DFT results

IGZO (P2/m), selenium substitutional on oxygen, Ga and Zn ordered in rows, charge +1, spin 1/2, on the O site with 2 Ga and 2 Zn at a mean 2.03 Å, about Cs symmetry, nucleus: Se with 2 Ga at 2.33 Å and 2 Zn at 2.35 to 2.51 Å, part of the defect and with the most spin by HSE06 hybrid DFT (remark: this charge is never the stable one) -> atomic spin population (Voronoi partitioning) 0.558 electrons, s-orbital spin population in the atom's PAW sphere 0.011 electrons, p-orbital spin population in the atom's PAW sphere 0.406 electrons, atomic d spin population ρd (PAW sphere) -0.001 electrons
am-Ga2O3, O atom (neighbours Ga at 1.84 Å (which has 4 O), Ga at 1.86 Å (4 O), Ga at 2.03 Å (5 O)), pristine, quenched model 1, 1 eV broadening, energies calibrated against the measured ZnO peak by r²SCAN with a full core hole (remark: such values missed their lab check; a learned potential made the glass) -> rising-edge energy at 0.25 Mb in the O K-edge absorption spectrum 532.76 eV, spectral centroid Ec of the oxygen K-edge absorption in the range 528 to 548 eV 538.89 eV, energy of the 1st of 3 peaks in the oxygen K-edge X-ray absorption spectrum 534.2 eV, O K-edge NEXAFS peak energy (2nd peak out of 3) 540.0 eV, energy of the 3rd of 3 peaks in the O K-edge XAS spectrum 545.9 eV
alpha-alumina, aluminum monovacancy next to a hydrogen interstitial defect, charge -1, spin 1/2, about C1 symmetry, nucleus: O with 3 Al at 1.87 to 1.94 Å, with the most spin by r²SCAN on HSE06 geometries (remark: in a test radical the isotropic part was over 25% off the all-electron value) -> ¹⁷O isotropic hyperfine coupling constant -85.7 MHz, axial component of the ¹⁷O hyperfine tensor, (A∥ − A_iso)/2 -106 MHz
3C-SiC (F-43m), interstitial Ta by HSE06 hybrid DFT (remark: a lower state may be missing; spin-orbit coupling matters here, and is left out; less sure for a partly filled d or f shell; this method missed its lab check) -> transition level ε(3+/2+) measured from the VBM 1.07 eV, transition level ε(3+/2+) measured down from the CBM 1.16 eV, transition level ε(2+/1+) measured from the VBM 1.60 eV, transition level ε(2+/1+) measured down from the CBM 0.62 eV, transition level ε(1+/0) measured from the VBM 1.95 eV, transition level ε(1+/0) measured down from the CBM 0.28 eV
a Ge dangling bond (backed by two Ge and one O) with added Cl near the interface of SiO2 on Ge(001), 0.6 Å into the Ge from interface 1 by HISS (remark: one site in one model; the site was built around H, so may be tight; a lower structure may be missing; not checked against measurements) -> passivation reaction energy referenced to molecular Cl2 (EF at Ge mid-gap, negative = exothermic) -1.41 eV, passivation energy with HCl, releasing 1/2 H2 (negative if exothermic, Fermi level at Ge midgap) -0.39 eV
HCl_ads → Cl_ads + H_ads on NiSi(111), Ni/Si-terminated by r²SCAN+rVV10//rev-vdW-DF2 (remark: not checked against measurements) -> reaction energy for separately adsorbed reactants and products -2.16 eV
the reaction TiI3* → TiI2* + I* on Si-terminated C49-TiSi2(021) (axes a < c < b) by r²SCAN+rVV10//rev-vdW-DF2 (remark: this method puts whole depositions too far uphill) -> reaction energy for separately adsorbed reactants and products -0.50 eV
β-Si3N4(0001) with 6.0 × 10^14 cm⁻² NH2 and 6.0 × 10^14 cm⁻² NH, etch step (*N)2(*NH)Si(NH2) + COF2(g) → (*N)2(*NH)SiF + NH2(COF)(g) (COF2 replacing NH2), periodic surface cell, 1.50 nm² in area by transition-state theory on ωB97M-V//r²SCAN+rVV10 (remark: r2SCAN+rVV10 missed its lab check on barriers; a barrierless path may exist) -> log10 of the rate in s⁻¹ at which a free site reacts over the barrier with the gas at 1 Torr, 25 °C -3.8, log10 of the rate in s⁻¹ at which a free site reacts over the barrier with the gas at 1 Torr, 250 °C -2.1, log10 of the rate in s⁻¹ at which a free site reacts over the barrier with the gas at 1 Torr, 600 °C -1.1, common logarithm of the elementary-step rate constant in s⁻¹ at 25 °C, referenced to the adsorbed state 0.9, common logarithm of the elementary-step rate constant in s⁻¹ at 250 °C, referenced to the adsorbed state 5.8, common logarithm of the elementary-step rate constant in s⁻¹ at 600 °C, referenced to the adsorbed state 8.4
amorphous Ga-Zn oxide (Ga:Zn = 2:1), O atom (neighbours Ga at 1.86 Å (which has 4 O), Zn at 1.97 Å (4 O), Zn at 2.09 Å (5 O); H at 2.10 Å; 2.09 Å from the defect) at an O vacancy holding two H (charge +1; as two H on metals; the missing O was bonded to 2 Ga and 2 Zn; nearest metals Ga at 2.2 Å, Zn at 2.4 Å, Ga at 2.4 Å, Zn at 2.6 Å and Ga at 3.6 Å) by r2SCAN meta-GGA (remark: a learned potential made the glass; this form is never the stable one in HSE06) -> s-orbital spin population in the atom's PAW sphere 0.006 electrons, p-orbital spin population in the atom's PAW sphere 0.149 electrons
Si(100)-(2×1), with one NH2 and one H on each dimer, and every NH2 on the same side of the row, reaction N-H* + AlMe2(OiPr) → N-AlMe(OiPr)* + CH4 (first ligand exchange), 1.18 nm² cell by HSE06-D3(BJ)//r²SCAN+rVV10 (remark: its k-points omit Γ, so the gap may be too wide) -> energy of the slab's lowest unoccupied state relative to the vacuum level after reaction and removal of any gas-phase product -2.42 eV
zincite (zinc oxide), antimony substitutional on zinc, charge +2, spin 1/2, about C3v symmetry, nucleus: Zn with 4 O at 1.93 to 2.09 Å, 3.35 Å from the atom with the most spin, mean of 3 alike by HSE06 hybrid DFT (remark: this charge is never the stable one) -> ⁶⁷Zn quadrupolar coupling constant CQ 23.0 MHz, asymmetry parameter η 0.07, atomic spin population (Voronoi partitioning) 0.003 electrons, p-orbital spin population in the atom's PAW sphere 0.001 electrons
O-site Cl dopant in amorphous InGaZnO (In/Ga/Zn = 5/1/3), oxygen position formerly bound to zinc (2.10 Å) and indium (2.10, 2.12, 2.33 Å), electron chemical potential at the CBM, atomic references ½Cl2 and ½O2 by DD-PBE0 (remark: a learned potential made the glass; not checked against measurements; one site in one model) -> defect formation energy E^f[X^q] for q = +1 1.69 eV
cyclopentadienyl adsorbates on the Co/Si-terminated CoSi(100) surface, slab area 1.56 × 10⁻¹⁴ cm² per cell by rev-vdW-DF2 -> work function at a coverage of 5.1 per nm² 4.48 eV, average net Bader charge on each adsorbate at 5.1 nm^-2 -0.18 e
β-ZrF4(100) with one added ZrF4 unit, reaction Zr* + 4 F* + pyridine(g) → ZrF4(py)(g) (py = pyridine) at the added Zr atom (originally bonded to 6 F), 1.54 nm² cell by RPBE//r²SCAN+rVV10 (remark: not checked against measurements) -> overall reaction energy per atom removed -0.85 eV
gaseous WBr4 by PBE0-D3(BJ) -> distance from the central W to the ligand Br atom 2.379 angstrom, central W atomic charge from intrinsic atomic orbitals 0.96 e, atoms-in-molecules (AIM) charge of the central W atom 1.73 e
isolated TiO2(100) slab of 8 cation layers cleaved from bulk anatase (I41/amd), 2×1 slab model with a 72 Å² cross section, 4 HCl added to each of its two faces by LDA on r²SCAN+rVV10 geometries (remark: not checked against measurements; sensitive to the arrangement of H) -> magnitude of the vacuum-level step across the film 0.01 eV
gaseous SiH3(Me-amd)⁻, doublet, anion of: (N,N'-dimethylacetamidinato)silane by ωB97X-D3(BJ) (remark: the ion is at best metastable) -> stockholder (Hirshfeld) charge on Si 0.19 e, lowest net charge from Hirshfeld population analysis on any single-atom H ligand of the central Si -0.18 e, Hirshfeld charge of the most positive terminal H attached to the central Si -0.14 e, Hirshfeld charge on the N,N'-dimethylacetamidinato ligand -0.74 e, spin population (Hirshfeld) of the silicon atom 0.05, minimum spin population (Hirshfeld) of a terminal hydrogen atom bound to the central silicon 0.00
γ-magnesium silver antimonide, geometry optimized at the r²SCAN level by LAK (remark: without dispersion, so weakly bound layers or chains may lie too far apart) -> ρ₀λ product (constant mean free path approximation) 46.6 ×10⁻¹⁶ Ω m²
wurtzite-structure GaN containing 6.25 at.% zinc and 2.08 at.% molybdenum relative to total cations, zero stress, single Ga44Zn3MoN48 SQS, monodomain state by HSE06 hybrid DFT (remark: not checked against measurements) -> piezoelectric tensor element e33 0.69 C/m², piezoelectric tensor element e31 -0.43 C/m², piezoelectric tensor element e15 -0.27 C/m², thin-film piezoelectric stress constant e31,f (clamped) -0.61 C/m²
the intermediate in the aqueous oxidation of the Ge-Si bond of Ge(GeH3)2(OH)-SiH3 (a cluster model of SiGe) by peracetic acid, 3 further explicit waters, etchant at 1 mol/L, multistep oxidation; at this point: with the bond whole by B3LYP-D4/C-PCM -> Ge–Si distance to the leaving group 2.417 angstrom
dissociative ionization of gaseous BCl by electron impact to give B + Cl⁺ + 2 e⁻ by B2GP-PLYP-D3(BJ)//ωB97X-D3(BJ) (remark: not checked against measurements) -> thermochemical reaction threshold ΔE(0 K) 18.02 eV
the reactant complex of the gas-phase protolysis Ir(EtCp)(cod) + CH3OH → Ir(CH3O)(cod) + EtCpH, singlet; EtCpH: 1-ethylcyclopentadiene, cod: 1,5-cyclooctadiene by ωB97X-D3(BJ) -> hydrogen–carbon distance for the bond that the reaction forms 2.90 angstrom, Mayer bond order for the hydrogen–carbon bond established in the course of the reaction 0.00
one Mo atom on free-standing monolayer 1H-NbS2 with two S vacancies, one in each face and as close as they can be, where it lands, in a periodic sheet of 46 atoms by rev-vdW-DF2 -> Φ (atom side) 5.82 eV
adlayer of TaCp on Al-terminated Al3Ta(110), slab area 1.86 × 10⁻¹⁴ cm² per cell by rev-vdW-DF2 (remark: lies above a mixture of thinner and denser layers in rev-vdW-DF2) -> work function at a coverage of 1.6 per nm² 3.66 eV, average net Bader charge on each adsorbate at 1.6 nm^-2 -0.14 e, work function at a coverage of 2.2 per nm² 3.69 eV, average net Bader charge on each adsorbate at 2.2 nm^-2 -0.26 e